Simulation summary

tetragonal Ge8Rh3Ru3 [I-4]
functional: r²SCAN
smallest principal plasma frequency: 1.66 eV
ω_p (maximum over directions): 2.18 eV
electron mean free path–resistivity product λρ_0: 35.6 10⁻¹⁶ Ω m²
ρ_0λ along the optimal transport axis: 29.7 10⁻¹⁶ Ω m²

hexagonal GeLiY [P-62m]
functional: r²SCAN
smallest principal plasma frequency: 0.44 eV
ω_p (maximum over directions): 0.97 eV
v_F (rms): 3.24 10⁵ m/s
electron mean free path–resistivity product λρ_0: 423.9 10⁻¹⁶ Ω m²
ρ_0λ along the optimal transport axis: 230.9 10⁻¹⁶ Ω m²
product of bulk resistivity and mean free path along the least favourable axis: 728.1 10⁻¹⁶ Ω m²